Simulation summary

a film of Si₂CN₄(100) on Al(111) was studied in r2SCAN+rVV10 (remark: this method missed its lab check), where its cross-plane DC dielectric constant of the film equals 5.12.

Within r2SCAN+rVV10, Ti(0001) on a rock salt-structured NaCl(001) substrate (remark: this method failed a lab check: a work of adhesion's change between two substrates) is found to have a work of interfacial separation per unit area of 0.63 J/m2, a work of adhesion W_ad (at most 2γ_metal) of 0.63 J/m2 and a contact angle θ of 137 degrees.

orthorhombic perovskite BaTiO₃(100) on an IrP₃(100) substrate was studied in r2SCAN+rVV10 with HSE06 band edges, where its valence band discontinuity ΔE_v (positive if higher in the film) equals -2.56 eV and its conduction band discontinuity ΔE_c (positive if higher in the film) equals 0.26 eV.

Within r2SCAN with HSE06 band edges, AlN(0001) covered by Nb₂Se₃ (remark: this method failed its lab check) is found to have a barrier height Φ_Bn of 1.94 eV and a barrier height Φ_Bp of 3.66 eV.

Within r2SCAN+rVV10, a film of Hf₂Si(001) on KCl(100) (remark: this method failed a lab check: work of separation) is found to have an interface separation energy of 0.47 J/m2.

Within r2SCAN+rVV10, a film of cubic ZnS(111)A on hexagonal Si₃N₄(0001) is found to have an interface separation energy of 1.85 J/m2, a shortest interfacial contact distance of 1.92 Å and an interface dipole potential of -1.71 eV.

Within r2SCAN with hybrid band edges, amorphous Hf0.9P0.1O2.05 on monolayer MoS2 (remark: a learned potential made the glass; this method failed its lab check) is found to have an electron barrier height of 2.424 eV and a hole barrier height of 1.885 eV.

Si(001) covered by Zr₅Ge₃ was studied in r2SCAN with HSE06 band edges, where its barrier height Φ_Bn equals 0.37 eV and its barrier height Φ_Bp equals 0.75 eV.